transition-state theory on r2SCAN+rVV10 predicts that the reaction Si-N + NH3 → Si-NH2 + H-N of one molecule with one Si-N bond in non-crystalline SiCN hydrogenated to 21 at.% H (cell formula Si46N32C26H28) (one representative 1.86 Å bond, attacked Si coordinated by 2 N and 2 C, leaving N by 3 Si at 117° and 128° to that bond) (remark: not checked against measurements; the glass is a bond-switching model; other bonds change too; a higher saddle may lie on the way; no tunnelling or back reaction) has a log10 of the frequency factor in s⁻¹ at 25 °C, zero-point term included of 11.8, a log10 of the frequency factor in s⁻¹ at 400 °C, zero-point term included of 11.6 and a log10 of the frequency factor in s⁻¹ at 900 °C, zero-point term included of 11.5. transition-state theory on r2SCAN+rVV10 predicts that the reaction Si-O + HCl → Si-Cl + H-O of one molecule with one Si-O bond in SiO2 glass with six Si atoms per OH group (represented by Si36O75H6) (for one representative 1.6 Å Si–O bond, attacked Si coordinated by 4 O, leaving O by 2 Si, Si–O–Si angle 150°) (remark: not checked against measurements; the glass is a bond-switching model; no tunnelling or back reaction) has a log10 of the frequency factor in s⁻¹ at 900 °C, zero-point term included of 10.9. transition-state theory on r2SCAN+rVV10 predicts that the reaction Si-CH3 + HCl → Si-Cl + CH4 of one molecule with one Si-CH3 bond in non-crystalline SiCN hydrogenated to 39 at.% H (cell formula Si36N22C28H54) (at one typical 1.87 Å bond of the attacked SiC4 unit, leaving-group C attached to 3 H and 1 Si, its other bonds at 111°, 111° and 112° to this one) (remark: not checked against measurements; the glass is a bond-switching model; a higher saddle may lie on the way; no tunnelling or back reaction) has a log10 of the frequency factor in s⁻¹ at 900 °C, zero-point term included of 13.1. transition-state theory on r2SCAN+rVV10 gives the reaction Si-C + HF → Si-F + H-C of one molecule with one Si-C bond in Si32C16O48H32 supercell representing OSG (SiCOH) with one CH2 bridge per three oxygen bridges (attack on Si bonded to 2 O and 2 C, cleaving one typical 1.86 Å bond to C that carries 2 H and 2 Si, at 107°, 110° and 115° to that bond) (remark: not checked against measurements; the glass is a bond-switching model; no tunnelling or back reaction) a log10 of the frequency factor in s⁻¹ at 900 °C, zero-point term included of 12.5. transition-state theory on r2SCAN+rVV10 gives the reaction Si-N + H2 → Si-H + H-N of one molecule with one Si-N bond in amorphous Si3N4 (at one 1.66 Å bond picked for a low transition state and for a low product, with the attacked Si bonded to 4 N, and the leaving N to 2 Si at an angle of 113° to the bond) (remark: not checked against measurements; a learned potential made the glass; the attacked bond doesn't fully break; no tunnelling or back reaction) a log10 of the frequency factor in s⁻¹ at 25 °C, zero-point term included of 14.4, a log10 of the first-order rate constant in s⁻¹ at 400 °C for a molecule adjacent to the bond of 12.5, a reaction rate per bond at 400 °C in equilibrium with a gas reservoir at 1 bar (log10 of the value in s⁻¹) of -7.5, a log10 of the frequency factor in s⁻¹ at 400 °C, zero-point term included of 13.7, a log10 of the first-order rate constant in s⁻¹ at 900 °C for a molecule adjacent to the bond of 12.8 and a reaction rate per bond at 900 °C in equilibrium with a gas reservoir at 1 bar (log10 of the value in s⁻¹) of -1.5. transition-state theory on r2SCAN+rVV10 gives the reaction Si-N + H2O → Si-OH + H-N of one molecule with one Si-N bond in a-SiOCN containing 11 at.% H (Si40O40N18C10H14 cell) (single site picked for low TS energy, d(Si–N) = 1.73 Å, attacked Si coordination 2 O + 1 N + 1 C, leaving N coordination 3 Si, ∠Si–N–Si = 107° and 135° from that bond) (remark: not checked against measurements; the glass is a bond-switching model; rough, as the saddle's unstable mode wasn't resolved; the attacked bond doesn't fully break; no tunnelling or back reaction) a log10 of the frequency factor in s⁻¹ at 900 °C, zero-point term included of 11.0. transition-state theory on r2SCAN+rVV10 gives the reaction Si-Si + HCl → Si-Cl + H-Si of one molecule with one Si-Si bond in amorphous SiC:H dielectric whose H atomic fraction is 42% (represented by Si40C44H60) (local environment of one typical 2.39 Å bond: 1 H, 2 C and 1 Si around the attacked Si, 2 C and 2 Si around the departing Si, with angles of 95°, 115° and 130° to the bond at the latter) (remark: not checked against measurements; the glass is a bond-switching model; the highest of 2 saddles; no tunnelling or back reaction) a log10 of the frequency factor in s⁻¹ at 25 °C, zero-point term included of 13.9, a log10 of the first-order rate constant in s⁻¹ at 400 °C for a molecule adjacent to the bond of -1.2, a reaction rate per bond at 400 °C in equilibrium with a gas reservoir at 1 bar (log10 of the value in s⁻¹) of -11.7, a log10 of the frequency factor in s⁻¹ at 400 °C, zero-point term included of 13.2, a log10 of the first-order rate constant in s⁻¹ at 900 °C for a molecule adjacent to the bond of 4.7 and a reaction rate per bond at 900 °C in equilibrium with a gas reservoir at 1 bar (log10 of the value in s⁻¹) of -4.2. transition-state theory on r2SCAN+rVV10 gives the reaction Si-CH3 + H2 → Si-H + CH4 of one molecule with one Si-CH3 bond in organosilicate glass (SiCOH) with two methyl groups to three Si (modelled as Si27C18O45H54) (at one 1.84 Å bond picked as typical, with the attacked Si bonded to 3 O and 1 C, and the leaving C to 3 H and 1 Si at angles of 110°, 110° and 111° to the bond) (remark: not checked against measurements; the glass is a bond-switching model; other bonds change too; no tunnelling or back reaction) a log10 of the frequency factor in s⁻¹ at 900 °C, zero-point term included of 8.5. transition-state theory on r2SCAN+rVV10 predicts that the reaction Nb-O + H2O → Nb-OH + H-O of one molecule with one Nb-O bond in a-Nb2O5 (at one Nb–O–Nb bridge of 110° chosen for a low-energy transition state and product, scissile bond 1.86 Å, 5 O around the attacked Nb, 2 Nb around the leaving O) (remark: not checked against measurements; a learned potential made the glass; other bonds change too; the attacked bond doesn't fully break; no tunnelling or back reaction) has a log10 of the frequency factor in s⁻¹ at 25 °C, zero-point term included of 14.5, a log10 of the frequency factor in s⁻¹ at 400 °C, zero-point term included of 13.4 and a log10 of the frequency factor in s⁻¹ at 900 °C, zero-point term included of 13.1. transition-state theory on r2SCAN+rVV10 predicts that the reaction Si-C + H2 → Si-H + H-C of one molecule with one Si-C bond in H-free a-SiO_xC_y with 9 at.% C (cell composition Si42C10O64) (scission of one typical 1.89 Å bond, first shell of attacked Si: 3 O + 1 C, of departing C: 4 Si, Si–C–Si angles involving this bond 107°, 114° and 117°) (remark: not checked against measurements; the glass is a bond-switching model; other bonds change too; no tunnelling or back reaction) has a log10 of the frequency factor in s⁻¹ at 25 °C, zero-point term included of 8.9, a log10 of the first-order rate constant in s⁻¹ at 400 °C for a molecule adjacent to the bond of -15.3, a reaction rate per bond at 400 °C in equilibrium with a gas reservoir at 1 bar (log10 of the value in s⁻¹) of -17.4, a log10 of the frequency factor in s⁻¹ at 400 °C, zero-point term included of 9.0, a log10 of the first-order rate constant in s⁻¹ at 900 °C for a molecule adjacent to the bond of -5.1 and a reaction rate per bond at 900 °C in equilibrium with a gas reservoir at 1 bar (log10 of the value in s⁻¹) of -7.3. transition-state theory on r2SCAN+rVV10 gives the reaction Si-CH3 + HCl → Si-Cl + CH4 of one molecule with one Si-CH3 bond in organosilicate glass (SiCOH) with CH3/Si = 1/3 (Si30C10O55H30 model) (scissile bond of 1.84 Å chosen to give a low-energy transition structure, attacked Si center bearing 3 O and 1 C, departing C bearing 3 H and 1 Si, angled 111°, 111° and 111° from that bond) (remark: not checked against measurements; the glass is a bond-switching model; no tunnelling or back reaction) a log10 of the frequency factor in s⁻¹ at 900 °C, zero-point term included of 12.4. transition-state theory on r2SCAN+rVV10 predicts that the reaction Ti-O + H2O → Ti-OH + H-O of one molecule with one Ti-O bond in a-TiSi2O6 (attack at Ti 6-fold coordinated by O, leaving O 3-fold coordinated by Ti at 92° and 98° to the reacting bond, one 2.18 Å bond chosen for low TS and product energies) (remark: not checked against measurements; a learned potential made the glass; other bonds change too; no tunnelling or back reaction) has a log10 of the frequency factor in s⁻¹ at 25 °C, zero-point term included of 14.8, a log10 of the frequency factor in s⁻¹ at 400 °C, zero-point term included of 13.8 and a log10 of the frequency factor in s⁻¹ at 900 °C, zero-point term included of 13.5. transition-state theory on r2SCAN+rVV10 gives the reaction Si-O + HF → Si-F + H-O of one molecule with one Si-O bond in a-Si4O5N2 (for one representative 1.62 Å Si–O bond, attacked Si coordinated by 4 O, leaving O by 2 Si, Si–O–Si angle 131°) (remark: not checked against measurements; a learned potential made the glass; no tunnelling or back reaction) a log10 of the frequency factor in s⁻¹ at 900 °C, zero-point term included of 11.5. transition-state theory on r2SCAN+rVV10 predicts that the reaction P=O + HF → P(F)-OH of one molecule with one P=O bond in P-doped amorphous SiO2 (PSG) with eight Si atoms for every P atom (simulation cell Si32P4O74) (at one 1.46 Å bond picked as typical, with the attacked P bonded to 4 O, and the double bond's O to 1 P) (remark: not checked against measurements; the glass is a bond-switching model; no tunnelling or back reaction) has a log10 of the frequency factor in s⁻¹ at 900 °C, zero-point term included of 12.1. transition-state theory on r2SCAN+rVV10 predicts that the reaction P=O + HF → P(F)-OH of one molecule with one P=O bond in Si28B6P4O75 glass (a borophosphosilicate with Si, B and P in the atomic proportions 14:3:2) (at one 1.45 Å bond picked as typical, with the attacked P bonded to O at 1.45, O at 1.57, O at 1.57 and O at 1.58 Å, and the double bond's O to P at 1.45 Å, the 1st of 2 such) (remark: not checked against measurements; the glass is a bond-switching model; no tunnelling or back reaction) has a log10 of the frequency factor in s⁻¹ at 25 °C, zero-point term included of 12.5, a log10 of the first-order rate constant in s⁻¹ at 400 °C for a molecule adjacent to the bond of 4.9, a reaction rate per bond at 400 °C in equilibrium with a gas reservoir at 1 bar (log10 of the value in s⁻¹) of 3.1, a log10 of the frequency factor in s⁻¹ at 400 °C, zero-point term included of 12.2, a log10 of the first-order rate constant in s⁻¹ at 900 °C for a molecule adjacent to the bond of 7.9 and a reaction rate per bond at 900 °C in equilibrium with a gas reservoir at 1 bar (log10 of the value in s⁻¹) of 4.2. transition-state theory on r2SCAN+rVV10 gives the reaction Si-F + HBr → Si-Br + HF of one molecule with one Si-F bond in FSG (SiOF) with 7 at.% F (modeled as Si36F8O68) (scissile bond 1.58 Å, one site picked for low product energy, Si reaction center bound to 1 F and 3 O, departing F bound to 1 Si) (remark: not checked against measurements; the glass is a bond-switching model; no tunnelling or back reaction) a log10 of the frequency factor in s⁻¹ at 900 °C, zero-point term included of 11.7. transition-state theory on r2SCAN+rVV10 predicts that the reaction Si-CH3 + H2 → Si-H + CH4 of one molecule with one Si-CH3 bond in organosilicate glass (SiCOH) with one methyl group to each Si (modelled as Si22C22O33H66) (at one 1.85 Å bond picked as typical, with the attacked Si bonded to 3 O and 1 C, and the leaving C to 3 H and 1 Si at angles of 110°, 111° and 112° to the bond) (remark: not checked against measurements; the glass is a bond-switching model; other bonds change too; no tunnelling or back reaction) has a log10 of the frequency factor in s⁻¹ at 900 °C, zero-point term included of 10.4. transition-state theory on r2SCAN+rVV10 predicts that the reaction Si-N + HF → Si-F + H-N of one molecule with one Si-N bond in hydrogenated silicon-rich silicon nitride (SRN, a-SiN:H, H atomic fraction 13%) represented by Si52N56H16 (one representative scissile bond of 1.75 Å making angles of 108° and 125° at N, first shells: 1 H and 3 N around the attacked Si, 3 Si around the leaving N) (remark: not checked against measurements; the glass is a bond-switching model; the attacked bond doesn't fully break; no tunnelling or back reaction) has a log10 of the frequency factor in s⁻¹ at 25 °C, zero-point term included of 12.6, a log10 of the first-order rate constant in s⁻¹ at 400 °C for a molecule adjacent to the bond of 3.5, a reaction rate per bond at 400 °C in equilibrium with a gas reservoir at 1 bar (log10 of the value in s⁻¹) of 0.5, a log10 of the frequency factor in s⁻¹ at 400 °C, zero-point term included of 12.2, a log10 of the first-order rate constant in s⁻¹ at 900 °C for a molecule adjacent to the bond of 7.0 and a reaction rate per bond at 900 °C in equilibrium with a gas reservoir at 1 bar (log10 of the value in s⁻¹) of 2.6. transition-state theory on r2SCAN+rVV10 gives the reaction Si-O + H2O → Si-OH + H-O of one molecule with one Si-O bond in densified amorphous SiO2 (at one 1.64 Å bond picked for a low product, with the attacked Si bonded to 4 O, and the leaving O to 2 Si at an angle of 123° to the bond) (remark: not checked against measurements; the glass is a bond-switching model; no tunnelling or back reaction) a log10 of the frequency factor in s⁻¹ at 25 °C, zero-point term included of 15.0, a log10 of the first-order rate constant in s⁻¹ at 400 °C for a molecule adjacent to the bond of 7.1, a reaction rate per bond at 400 °C in equilibrium with a gas reservoir at 1 bar (log10 of the value in s⁻¹) of -1.7, a log10 of the frequency factor in s⁻¹ at 400 °C, zero-point term included of 14.0, a log10 of the first-order rate constant in s⁻¹ at 900 °C for a molecule adjacent to the bond of 9.7 and a reaction rate per bond at 900 °C in equilibrium with a gas reservoir at 1 bar (log10 of the value in s⁻¹) of 1.1. transition-state theory on r2SCAN+rVV10 gives the reaction Si-N + H2 → Si-H + H-N of one molecule with one Si-N bond in hydrogenated amorphous silicon nitride (SiN:H) with 20% H (modelled as Si44N62H26) (at one 1.75 Å bond picked for a low transition state, with the attacked Si bonded to 4 N, and the leaving N to 3 Si at angles of 116° and 133° to the bond) (remark: not checked against measurements; the glass is a bond-switching model; other bonds change too; the attacked bond doesn't fully break; no tunnelling or back reaction) a log10 of the frequency factor in s⁻¹ at 900 °C, zero-point term included of 12.0. transition-state theory on r2SCAN+rVV10 predicts that the reaction Si-O + HF → Si-F + H-O of one molecule with one Si-O bond in amorphous SiO_x (x = 1.75) in a supercell of composition Si40O70 (single representative bond, d(Si–O) = 1.63 Å, ∠Si–O–Si = 147°, attacked Si bonded to 3 O + 1 Si, leaving O to 2 Si) (remark: not checked against measurements; the glass is a bond-switching model; the attacked bond doesn't fully break; no tunnelling or back reaction) has a log10 of the frequency factor in s⁻¹ at 900 °C, zero-point term included of 12.3. transition-state theory on r2SCAN+rVV10 gives the reaction Al-O + H2O → Al-OH + H-O of one molecule with one Al-O bond in a-HfAl2O5 (one representative site: d(Al–O) = 1.77 Å, attacked Al neighbors 4 O, leaving O neighbors 2 Al + 1 Hf, ∠Al–O–X = 113°, 142° from this bond) (remark: not checked against measurements; a learned potential made the glass; other bonds change too; includes the molecule's move from another atom, where it may react more easily; rough, as the saddle's unstable mode wasn't resolved; the attacked bond doesn't fully break; a higher saddle may lie on the way; no tunnelling or back reaction) a log10 of the frequency factor in s⁻¹ at 25 °C, zero-point term included of 14.3, a log10 of the frequency factor in s⁻¹ at 400 °C, zero-point term included of 13.4 and a log10 of the frequency factor in s⁻¹ at 900 °C, zero-point term included of 13.2. transition-state theory on r2SCAN+rVV10 predicts that the reaction Si-N + H2O → Si-OH + H-N of one molecule with one Si-N bond in amorphous Si2N2O (at one 1.75 Å bond picked as typical, with the attacked Si bonded to 1 O and 3 N, and the leaving N to 3 Si at angles of 87° and 134° to the bond) (remark: not checked against measurements; a learned potential made the glass; other bonds change too; includes the molecule's move from another atom, where it may react more easily; the attacked bond doesn't fully break; no tunnelling or back reaction) has a log10 of the frequency factor in s⁻¹ at 25 °C, zero-point term included of 14.3, a log10 of the first-order rate constant in s⁻¹ at 400 °C for a molecule adjacent to the bond of -3.6, a log10 of the frequency factor in s⁻¹ at 400 °C, zero-point term included of 13.9, a log10 of the first-order rate constant in s⁻¹ at 900 °C for a molecule adjacent to the bond of 3.8 and a log10 of the frequency factor in s⁻¹ at 900 °C, zero-point term included of 13.9. transition-state theory on r2SCAN+rVV10 predicts that the reaction Si-Si + NH3 → Si-NH2 + H-Si of one molecule with one Si-Si bond in amorphous SiO_x (x = 1.5) in a supercell of composition Si44O66 (one 2.42 Å bond screened for low saddle-point energy, nearest neighbours 2 O plus 2 Si for the attacked Si and 2 O plus 2 Si for the leaving Si, whose remaining bonds lie 102°, 111° and 117° from this one) (remark: not checked against measurements; the glass is a bond-switching model; no tunnelling or back reaction) has a log10 of the frequency factor in s⁻¹ at 25 °C, zero-point term included of 14.8, a log10 of the first-order rate constant in s⁻¹ at 400 °C for a molecule adjacent to the bond of 4.7, a reaction rate per bond at 400 °C in equilibrium with a gas reservoir at 1 bar (log10 of the value in s⁻¹) of -2.2, a log10 of the frequency factor in s⁻¹ at 400 °C, zero-point term included of 13.6, a log10 of the first-order rate constant in s⁻¹ at 900 °C for a molecule adjacent to the bond of 8.1 and a reaction rate per bond at 900 °C in equilibrium with a gas reservoir at 1 bar (log10 of the value in s⁻¹) of 0.9. transition-state theory on r2SCAN+rVV10 gives the reaction B-O + NH3 → B-NH2 + H-O of one molecule with one B-O bond in borosilicate glass with four B to 15 Si (modelled as Si30B8O72) (at one 1.37 Å bond picked for a low transition state, with the attacked B bonded to 3 O, and the leaving O to 1 B and 1 Si at an angle of 124° to the bond) (remark: not checked against measurements; the glass is a bond-switching model; no tunnelling or back reaction) a log10 of the frequency factor in s⁻¹ at 900 °C, zero-point term included of 13.4. transition-state theory on r2SCAN+rVV10 predicts that the reaction Ti-O + H2 → Ti-H + H-O of one molecule with one Ti-O bond in a-TiO2 (at a typical 1.92 Å bond making Ti–O–Ti angles of 102° and 160°, target Ti bonded to 6 O, leaving O to 3 Ti) (remark: not checked against measurements; a learned potential made the glass; reducing the cations instead may be far more favourable; the attacked bond doesn't fully break; no tunnelling or back reaction) has a log10 of the frequency factor in s⁻¹ at 25 °C, zero-point term included of 12.5, a log10 of the frequency factor in s⁻¹ at 400 °C, zero-point term included of 12.3 and a log10 of the frequency factor in s⁻¹ at 900 °C, zero-point term included of 12.1.